Calculated properties

1. AlCo2NiPt2, film with its surfaces parallel to the (010) planes, about 7 Å thick, orientation given in the ordered crystal's axes, with iron in place of the outermost aluminum: HISS vacuum work function 4.52 eV
2. Ir5Ru9 [P3m1, No. 156], point defect Cu(Ir) (site 2 of 5), 20% Cu doping: r2SCAN meta-GGA density of electronic states g(E) within roughly 0.4 eV on either side of the Fermi level 0.832 states/eV per atom
3. C2Sc4SeSn [P-6m2, No. 187]: r2SCAN meta-GGA cell volume per atom 17.4 Å3/atom
4. BaIn5Y4 [P4/mmm, No. 123], (110) facet, film thickness 8.0 Å: SOGGA (remark: doubtful: it includes the strain energy of another functional's geometry) γ_surf 0.95 J/m²
5. ClI3In4 [Cmmm, No. 65]: HSE06 hybrid DFT theoretical largest energy gap near the Fermi level 1.702 eV, theoretical gap between the highest occupied and lowest unoccupied levels 1.702 eV
6. Ag7Al [Fm-3m], Tl substituting for Al, 1 in 4: r2SCAN meta-GGA (remark: doubtful) density of electronic states g(E) within roughly 0.4 eV on either side of the Fermi level 0.234 states/eV per atom
7. Al3As4Ca4GaO4 [Cm, No. 8]: GGA-PBEsol heat of formation -1.82 eV atom⁻¹
8. BaMnF4 [Cmc21], Ni substituting for Mn, 1 in 4: HISS (remark: not the ground state) theoretical largest energy gap near the Fermi level 5.741 eV, theoretical gap between the highest occupied and lowest unoccupied levels 5.741 eV, total spin magnetic moment of the cell 17 μ_B, highest spin moment of any atom 4.443 μ_B